Calculated properties

[transition-state theory on r2SCAN+rVV10 (no better than guessing on published processes)] H-terminated Si(100)-(2×1) (one H per dimer atom) vs. a-SiO₂ (4.1 OH/nm²), initial uptake of SiH3(NSi2H6) with no inhibitor, precursor at 10 Pa (remark: this method missed its lab check on sticking probabilities; first steps on ideal surfaces, not a film's selectivity; one patch of a glass that a learned potential made; the slab has a lower form; this approach missed its lab check on selectivity): log10 of the ratio of the uptake rate on H-terminated Si to that on SiO₂ at 150 °C = -16.0, log10 of the ratio of the uptake rate on H-terminated Si to that on SiO₂ at 250 °C = -12.7, log10 of the ratio of the uptake rate on H-terminated Si to that on SiO₂ at 350 °C = -10.4